We ran DFT-r2SCAN on trigonal Ru2Si3 (ruthenium silicide) [P-3m1] and found that its calculated density is 6.797 g/cc, its average nearest-neighbor distance ⟨d_NN⟩ is 2.401 Å, its length of lattice vector a is 4.020 Å, its c-axis lattice parameter is 4.999 Å and its average Ru-site bond length (7 nearest neighbors) is 2.479 Å. Experiment gives Ru2Si3 (Pbcn) a density of 6.96 g/cm³ (300 K).

When trigonal Co3CuAl4 intermetallic [P3m1] is calculated with rVV10, the volume is 13 Å³ per atom.